{"compound": "Sn4S6SeTe", "space_group": "P3m1", "system": "neutral Se-on-Sn antisite (site 4 of 4), 36-atom cell, from the pure elements", "method": "r2SCAN+rVV10", "remark": "doubtful: it includes the strain energy of another functional's geometry", "E_form [eV]": 2.70}
{"compound": "hexagonal CdZn2S2Se", "space_group": "P63mc, #186", "system": "(10-10) surface plane, 10.3 Å thick film", "method": "r2SCAN+SOC", "remark": "doubtful: it includes the strain energy of another functional's geometry", "surface energy [J m-2]": 0.38}
{"compound": "tetragonal Ta3Mn", "space_group": "P4/mmm, #123", "system": "(110) surface plane, 4.4 Å thick film", "method": "HISS+SOC", "theoretical E_gap [eV]": 0.00}
{"compound": "orthorhombic ordered YGa0.75Al0.25", "space_group": "Pmm2, #25", "system": "neutral aluminum on the yttrium site (Al(Y)) (next to 2 Al and 5 Ga), 32-atom simulation cell, with respect to the elemental phases", "method": "DFT-r2SCAN", "E_form [eV]": 1.91}
{"compound": "monoclinic Ga7P3As2Sb2", "space_group": "Cm, #8", "system": "nitrogen-for-phosphorus substitution (N(P)) (site 1 of 3), 1 of 9 replaced", "method": "DFT-PBEsol", "theoretical energy separation between the highest filled and lowest empty states [eV]": 0.000}
{"compound": "NbAu2", "space_group": "P6/mmm", "system": "(11-20) surface, 9.2 Å film", "method": "HISS", "N(E) within ~0.2 eV of E_F [states/eV per atom]": 0.743}
{"compound": "triclinic ordered GaTe0.5Se0.375S0.125", "space_group": "P1, #1", "system": "iodine-for-selenium substitution (I(Se)) (site 2 of 3), 1 of 6 replaced", "method": "rVV10", "a [Å]": 4.036, "lattice parameter b [Å]": 6.959, "unit-cell parameter c [Å]": 17.04, "average bond length at the dopant site (3 nearest neighbors) [Å]": 2.875, "change in cell volume per atom [%]": 2.408}
{"compound": "TiGeO4", "space_group": "P21/c", "system": "(001) surface, 7.4 Å film", "method": "DFT-HSE06", "CBM depth below vacuum [eV]": 4.21}
{"compound": "Sc3GaAl2N6", "space_group": "P-3m1", "system": "neutral Ga-on-Sc antisite (site 2 of 2), 48-atom cell", "method": "DFT-HSE06", "theoretical largest E_g near the Fermi energy [eV]": 2.323, "theoretical energy separation between the highest filled and lowest empty states [eV]": 2.323}
{"compound": "monoclinic Ga3AlN3As", "space_group": "Pm, #6", "method": "DFT-PBEsol", "bulk modulus K [GPa]": 138}
{"compound": "tetragonal V3Cr2Ru", "space_group": "P4/mmm, #123", "system": "(110) surface plane, 8.2 Å thick film", "method": "DFT-PBEsol", "theoretical E_gap [eV]": 0.00}
{"compound": "hexagonal Mg6ZnIn2", "space_group": "P-62m, #189", "system": "(10-10) surface plane, 7.0 Å thick film", "method": "DFT-r2SCAN", "surface energy [J m-2]": 0.67}